Computed values

| Compound | Symmetry | Theory | Result |
|---|---|---|---|
| Ca-La-Rh compound CaLaRh4 | F-43m, no. 216 | r2SCAN | Drude plasma energy ħΩ_p 4.32 eV; r.m.s. Fermi speed 4.38 ×10⁵ m/s; ρ_0λ product 12.4 ×10⁻¹⁶ Ω m² |
| V-Ga compound V3Ga | Cmcm, no. 63 | r2SCAN | Drude plasma energy ħΩ_p 2.04 eV; r.m.s. Fermi speed 2.14 ×10⁵ m/s; ρ_0λ product 26.5 ×10⁻¹⁶ Ω m²; smallest intraband plasma frequency 1.96 eV; largest principal plasma frequency 2.17 eV; ρ_0λ along the best axis 23.5 ×10⁻¹⁶ Ω m² |
| Mg-Zr-Zn compound MgZrZn3 | Cmcm, no. 63 | r2SCAN | Drude plasma energy ħΩ_p 3.62 eV; r.m.s. Fermi speed 4.31 ×10⁵ m/s; ρ_0λ product 17.4 ×10⁻¹⁶ Ω m²; smallest intraband plasma frequency 2.30 eV; largest principal plasma frequency 4.73 eV; ρ_0λ along the best axis 11.2 ×10⁻¹⁶ Ω m² |
| Cu-Zn-Al compound Cu4Zn5Al | C2/m, no. 12 | r2SCAN | Drude plasma energy ħΩ_p 7.02 eV; r.m.s. Fermi speed 10.1 ×10⁵ m/s; ρ_0λ product 10.6 ×10⁻¹⁶ Ω m²; smallest intraband plasma frequency 5.87 eV; largest principal plasma frequency 7.81 eV; ρ_0λ along the best axis 9.07 ×10⁻¹⁶ Ω m² |